formula & case & functional & remark & average BEC of Ba along a [e] & average Born effective charge of Ba along the b axis [e] & average dynamical effective charge of barium in the c direction [e] & average BEC of Sn along a [e] & average Born effective charge of Sn along the b axis [e] & average dynamical effective charge of tin in the c direction [e] \\
\hline
a (111) superlattice of perovskite BaTiO3 and BaSnO3 & 1 and 1 cation planes in turn, stress-free, space group Fm-3m, pseudocubic axes a ≤ b ≤ c & PBEsol on r2SCAN+rVV10 geometries & not checked against measurements & 2.79 & 2.79 & 2.79 & 5.28 & 5.28 & 5.28 \\